BO adsorbed on Al-terminated θ-CuAl2(001) was studied in rev-vdW-DF2, where its shortest interfacial B–Al bond, adsorbate B to surface Al equals 2.20 Å, its shortest interfacial O–Al bond, adsorbate O to surface Al equals 1.84 Å and its d(B–O) in the adsorbate equals 1.32 Å.